Computed values

Q: What does r2SCAN meta-GGA give for the (011) surface of Mg2SbN3 (space group Imm2) (remark: may be polar)?
A: The γ$_{surf}$ is 1.72 J/m².